First-principles data

| formula | symmetry | method | remark | energy of mixing ΔE_mix (reference states: In3GaP3As and Al3GaP3As, both in space group Cm) [meV atom⁻¹] |
|---|---|---|---|---|
| monoclinic AlIn2GaP3As | #8 | HSE06+D3(BJ) | doubtful: it includes the strain energy of another functional's geometry | -2.862 |